Simulation summary

junction between SrTiO3 and LaGa0.75Al0.25O3, pseudomorphic on SrTiO3(001) by a dielectric-dependent hybrid + SOC (remark: this method failed a lab check: barrier for electrons) -> electron barrier from the first layer into the second 2.22 eV
cubic AlP(110) on a cubic GaN(110) substrate by r²SCAN+rVV10 with HSE06 band edges -> valence offset (film less substrate) 0.685 eV, conduction offset (film less substrate) -0.0532 eV
cubic LiZnP(110) on a cubic Si(110) substrate by r²SCAN+rVV10 with HSE06 band edges -> valence offset (film less substrate) -0.187 eV, conduction offset (film less substrate) 0.549 eV
Ge2 La1 Mg6 (P4/mmm) by r²SCAN -> volume 22.4 Å³ per atom
rhombohedral RbSmO2(0001) on a hexagonal GaN(10-10) substrate by r²SCAN+rVV10 with HSE06 band edges (remark: 4f levels left out) -> valence offset (film less substrate) 2.32 eV, conduction offset (film less substrate) 4.01 eV
junction between In0.0625Al0.9375As0.625Sb0.375 and Ga0.5In0.5As, pseudomorphic on InP(001) by HSE06 + SOC -> electron barrier from the first layer into the second -0.817 eV, hole barrier from the first layer into the second -0.0842 eV, calculated first layer's gap 1.55 eV, calculated second layer's gap 0.652 eV
PbPd on amorphous Al2O3 by r²SCAN (remark: a learned potential made the glass; this method failed a lab check: effective work function on HfO₂) -> effective work function 4.12 eV
cubic Yb(111)/cubic BP(111)B Schottky contact by r²SCAN+rVV10 with HSE06 band edges (remark: this method failed a lab check: a barrier's change between two metals on one substrate) -> electron barrier 0.448 eV, hole barrier 1.50 eV
I4/mmm ZrH2(112) on Fm-3m NdTe(100), fit 2 by r²SCAN+rVV10 -> work of separation 1.12 J/m², shortest distance across 2.39 Å, contact potential 0.122 eV
Ga4 Sc1 Ti2 (I4/mmm) by r²SCAN -> volume 16.8 Å³ per atom
monolayer WSeTe stacked on monolayer PtSe2 by r²SCAN+rVV10 with HSE06 band edges -> electron barrier from the lower sheet into the upper 0.780 eV
cubic ScNiSb(110) on a cubic BaSnO3(110) substrate by r²SCAN+rVV10 with HSE06 band edges -> valence offset (film less substrate) 3.58 eV, conduction offset (film less substrate) 1.36 eV
HfO2 covered by TlW by r²SCAN (remark: a learned potential made the glass) -> work function of the parted electrode 3.78 eV, unrelaxed work of separation 0.649 J/m²
cubic LiI(100) on a hexagonal MoTe2(0001) substrate by r²SCAN+rVV10 with HSE06 band edges -> valence offset (film less substrate) -1.04 eV, conduction offset (film less substrate) 2.72 eV
interface between GeO2 and GaN by r²SCAN with hybrid band edges (remark: a learned potential made the glass) -> hole barrier 2.41 eV
hexagonal TiB2(10-12)/tetragonal Cu2ZnGeTe4(001) by r²SCAN+rVV10 (remark: this method failed a lab check: work of separation) -> work of separation 2.63 J/m²